{"formula": "In2Al2N3As", "sg": "Cmm2", "case": "pressurized to 1.5 GPa", "xc": "PBEsol", "remark": "without LO-TO splitting", "highest zone-center phonon [cm⁻¹]": 617}
{"formula": "Li2HgI4", "sg": "I-42m", "case": "pressurized to 0.5 GPa", "xc": "r2SCAN", "remark": "doubtful: two programs disagree under PBEsol", "birefringence (extraordinary less ordinary index)": -0.003}
{"formula": "SrAlF6", "sg": "Fm-3m", "case": "in the CaAlF6 lattice", "xc": "PBEsol", "remark": "without LO-TO splitting", "highest zone-center phonon [cm⁻¹]": 683}
{"formula": "Zr2SSe2Te", "sg": "Cm", "case": "uniaxial strain ε = -1% along [010]", "xc": "rev-vdW-DF2", "volume [Å³ per atom]": 26.5}
{"formula": "LaCuO3", "sg": "R-3c", "xc": "LDA (VWN)", "density of states within about 0.4 eV of the Fermi level [states/eV per atom]": 0.267}
{"formula": "PdF3", "sg": "R-3c", "xc": "r2SCAN+SOC", "density of states within about 0.2 eV of the Fermi level [states/eV per atom]": 0.564}
{"formula": "Y2SSe2", "sg": "R-3m", "xc": "PET-OMAD-S+D3(BJ) (machine-learned potential)", "elastic constant C44 [GPa]": 19.39, "Poisson's ratio (Hill average)": 0.259}
{"formula": "Sr3VPO8", "sg": "R3m", "xc": "r2SCAN", "formation energy [eV per atom]": -3.14}
{"formula": "Ti4PdAg3", "sg": "P4/mmm", "case": "in the Sc4PdAg3 lattice", "xc": "HSE12s", "density of states within about 0.2 eV of the Fermi level [states/eV per atom]": 0.483, "spin polarisation near the Fermi level [%]": -9.08, "largest spin moment on one atom [μB]": 1.437}
{"formula": "YO2", "sg": "C2/m", "case": "on the lattice of LuO2", "xc": "DD-r2SCANH", "calculated band gap [eV]": 7.02}
{"formula": "RbKBr2F2", "sg": "Cmcm", "case": "+3% biaxial strain in the (100) plane", "xc": "PBEsol", "lowest optical phonon at the zone centre (negative if imaginary) [cm⁻¹]": 32.77, "mean electronic relative permittivity": 2.776, "long-wavelength refractive index (mean over directions)": 1.666}
{"formula": "PbTiAlSnO6", "sg": "Pm", "xc": "LAK", "density of states within about 0.4 eV of the Fermi level [states/eV per atom]": 0.201}